Computed values

rev-vdW-DF2 gives In3GaTe2Se2 (space group No. 160) (-1.2% biaxial strain in the (0001) plane) a strain energy of 1.967 meV atom⁻¹ and an average in-plane stress (σxx + σyy)/2 (tensile > 0) of -0.820 GPa.